* In3Ga3NP4As (space group P1), +0.75% biaxial strain in the (010) plane: HSE06 theoretical smallest direct gap 0.961 eV, energy relative to the unstrained cell 1.193 meV/atom, mean in-plane stress, positive in tension 1.183 GPa
* InGa6Sb7 (space group No. 146): HSE06 theoretical smallest direct gap 0.632 eV, hole mass (harmonic mean over directions) 0.074 m_e
* Ag2GeSTe2 (space group No. 36), +1.6% uniaxial strain parallel to [100]: TASK theoretical smallest direct gap 0.734 eV
* ordered In0.6Al0.4N (space group No. 12): SCAN+rVV10 theoretical smallest direct gap 2.061 eV; vs experimental value: In0.6Al0.4N (alloy, P63mc): optical gap 2.3 eV (film, 298 K, apparent gap, high residual carrier concentration, optical transmittance)
* Ba2Ca2AsBiS (space group I4mm), on the lattice of Ba2Ca2SbBiS: r2SCAN theoretical smallest direct gap 0.883 eV
* LuZrSbO6 (space group P312), on the lattice of LaZrSbO6: HSE06 theoretical smallest direct gap 4.553 eV
* As4Se5 (space group No. 11): GW (G0W0@r2SCAN) theoretical smallest direct gap 2.509 eV
* Mg4HgS5 (space group R-3m): LDA theoretical smallest direct gap 1.155 eV
* C7H5Br2NO2 (space group No. 2), -3% uniaxial strain parallel to [001]: r2SCAN+rVV10 theoretical smallest direct gap 2.927 eV
* Al2Ga2P3As (space group P3m1): CAM-B3LYP theoretical smallest direct gap 4.954 eV, median energy of the optical transitions 8.238 eV
* C7H5As (space group No. 7): GW (G0W0@HSE06) theoretical smallest direct gap 5.297 eV
* BaCa2GaO4F (space group I4/mcm), -2% biaxial strain in the (001) plane: HSE06 theoretical smallest direct gap 6.192 eV, energy relative to the unstrained cell 8.155 meV/atom, mean in-plane stress, positive in tension -4.632 GPa
* GaSeS (space group No. 53): HSE06 theoretical smallest direct gap 3.045 eV, hole mass (harmonic mean over directions) 0.619 m_e
* HfTi2S6 (space group No. 12), same cell size and shape as HfZr2S6: HSE12s theoretical smallest direct gap 1.360 eV
* SbOBr (space group No. 129): HSE12 theoretical smallest direct gap 3.401 eV, hole mass (harmonic mean over directions) 0.721 m_e
* ordered HfS1.5Se0.5, sheet: HSE06 theoretical smallest direct gap 1.794 eV, hole mass (harmonic mean over directions) 0.234 m_e